r²SCAN ΔSCF on r²SCAN+rVV10 geometries run on clean W(110), surface W atom (bonded to 10 W, and to 2 F of the adsorbate; level with the adsorbate-free surface's top heavy atom) beside reacted SF6 (split into FS (on W) and 5 × F (on W)), adsorbate coverage of 0.88 per nm² (remark: its lab check passed, but had no case like this; other products may be lower) finished: binding energy E_b of the tungsten 4f7/2 level with respect to the Fermi energy after calibration to one experimental line = 31.55 eV, W 4f7/2 core-level shift with respect to the substrate line = 0.16 eV, W 4f7/2 BE shift from the substrate line (initial-state part only) = 0.39 eV, final-state contribution to the W 4f7/2 core-level shift relative to the substrate peak = -0.23 eV